Computed values

Crystal, Symmetry, Functional, Volume [Å³ per atom]
LaNi2In intermetallic, "Pmma, No. 51", DFT-r2SCAN, 19